DFT results

crystal  symmetry  system  method  remark  substitutional energy [eV]
Ge1 Si5 W3  Cm  Al-for-Si substitution (site 1 of 5), 1/15 substitution  PBE  doubtful: it includes the strain energy of another functional's geometry  0.03